reaction HI* → H* + I* on Ru(0001) precovered with 0.6 cymene per nm², 1.59 nm² cell, cymene: p-cymene; optB88-vdW//rev-vdW-DF2 (remark: the same calculation in rev-vdW-DF2 missed its lab check on clean surfaces' barriers; the path may rise further; only an estimate, as no saddle converged); reverse activation barrier from the separately adsorbed products 2.32 eV
aluminium nitride, lithium-on-aluminum substitution (Li_Al), defect charge 0, total spin 1, approximate point group Cs; r²SCAN on HSE06 geometries; net spin on all the Al atoms -0.01 electrons; net spin on all the Li atoms 0.06 electrons; net spin on all the N atoms 1.95 electrons
cyclo[CCH(O)CH2CH2CCHCH2CH2]* → cyclo[CCH(O)CH2CH2CCHCHCH2]* + H* on Rh(100); harmonic transition-state theory on r²SCAN+rVV10//rev-vdW-DF2 (remark: the same calculation in rev-vdW-DF2 missed its lab check on barriers; the path may rise further; only an estimate, as no saddle converged); log10 of the forward rate constant in s⁻¹ (200 °C) 10.2; log10 of the forward rate constant in s⁻¹ (300 °C) 10.7; log10 of the forward rate constant in s⁻¹ (400 °C) 11.0; log10 of the backward rate constant in s⁻¹ (300 °C, per site at unit coverages) 3.8
a Si dangling bond (backed by three O) near the interface of SiO2 on Si(001) (model 4), 3.3 Å into the amorphous SiO2 from interface 1, total charge +1, reaction: Si-H + H on an anion → bare Si + H2; r²SCAN (remark: one path at one site in one model; the same calculation in HSE06 missed its lab check); forward barrier 0.91 eV; reverse barrier 0.17 eV; reaction energy (final less initial state) 0.74 eV
H loss from Si3H8* to give SiH3SiHSiH3* and H* on the Si-terminated (110) facet of Mo3Si already carrying 7.4 Br adatoms per nm², lateral cell area: 1.35 nm²; harmonic transition-state theory on optB88-vdW//rev-vdW-DF2 (remark: the same calculation in rev-vdW-DF2 missed its lab check on clean surfaces' barriers; the saddle has no imaginary mode on a rigid slab); log10 of the reaction probability per collision from the gas (300 °C, if the layer doesn't block it) -13.1
interstitial H near the interface of amorphous Al2O3 on SnO(001), 5.3 Å into the SnO from interface 2, bonded to 1 O at charge +1, bonded to 2 Sn at charge -1, Fermi level at the VBM of SnO, against H2 molecules; r²SCAN+rVV10 (remark: one site in one model; not checked against measurements); formation energy (charge +1) 1.05 eV; formation energy (charge 0) 1.47 eV; formation energy (charge -1) 1.59 eV
adsorbed SiH3SiH2 on the mixed Ru/Si-terminated (110) surface of CsCl-type RuSi with a precoverage of 12.3 O atoms per nm², lateral cell area: 0.97 nm²; rev-vdW-DF2 (remark: this method missed its lab check on clean surfaces; the surface itself rearranges; the layer rearranges into a lower form than its reference; a bond is so stretched that an adsorbate may be little more than its pieces; an adsorbed state may be short-lived; the search may have missed a lower arrangement of the layer; may include a further rebuilding of the surface; the clean surface was searched harder than the layer); change in adsorption energy from the clean surface (positive if weaker) 2.14 eV
a-In-Ga-O (cation ratio In:Ga = 1:1), O atom (bonded to 3 Ga at 1.86 to 1.91 Å), pristine, quenched model 5; r²SCAN with semicore states (remark: such values missed their lab check; a learned potential made the glass); quadrupole coupling C_Q of ¹⁷O 6.11 MHz
hydroxylated wurtzite ZnO(0001) (5.6 bridging OH/nm²), Si atom (bonded to 2 H and 2 Cl, and to O of the surface) of intact adsorbed SiH2Cl2, surface coverage 0.92 nm⁻²; r²SCAN+rVV10 (remark: the slab has an unscreened polarization field; at best metastable, as a reacted form is lower; a bond of the surface opens); shortest bond length Si-H 1.47 Å; longest bond length Si-H 1.51 Å; shortest bond length Si-Cl 2.19 Å; longest bond length Si-Cl 2.29 Å; bond length Si-O (to the surface) 1.72 Å; height above the adsorbate-free surface's top heavy atom 1.6 Å
amorphous In-Ga-Zn oxide (In:Ga:Zn = 4:1:1), Zn atom (bonded to 4 O at 1.91 to 2.10 Å), defect-free, quenched sample 6; LAK on r²SCAN geometries (remark: such values missed their lab check; a learned potential made the glass; the sign means little, as η is near 1); quadrupole coupling C_Q of ⁶⁷Zn 24.3 MHz
a-Ga-Zn-O (cation ratio Ga:Zn = 1:2), Ga atom (bonded to 4 O at 1.83 to 1.89 Å) (the lower in coupling of 2 such), pristine, quenched model 5; r²SCAN with semicore states (remark: such values missed their lab check; a learned potential made the glass); quadrupole coupling C_Q of ⁷¹Ga -8.1 MHz
an extra Tl atom in porous organosilicate glass (SiCOH) with two methyl groups to three Si, charge +1, Fermi level at mid-gap, mean over cells' lowest sites; HSE06 on r²SCAN geometries (remark: not checked against measurements; the glass is a bond-switching model); solution energy (against a free Tl atom) -1.70 eV